DFT results

Task: estimate the PBE+D3 result for Tl₈C₄Te₂SeS in R3m (remark: doubtful: it includes the strain energy of another functional's geometry).
Answer: enthalpy of mixing ΔH_mix from the R3m end members Tl₄C₂TeSe and Tl₄C₂TeS 0.053 meV/atom